Calculated properties

With r²SCAN+U, we obtain for AmV2(P2O7)2 [P-1] a formation energy of -2.65 eV per atom.